First-principles data

Compound	System	Theory	Remark	C_Q(¹⁷O) [MHz]
amorphous InGaZnO4 of low density (4.75 g/cm³)	O atom (bonded to 1 In and 2 Ga; 2.78 Å from the defect) at interstitial H (charge -1; as H on metal; nearest metals Ga at 1.5 Å and In at 3.3 Å)	LAK on r²SCAN geometries	such values missed their lab check; a learned potential made the glass; usually not the lowest form at this charge	4.82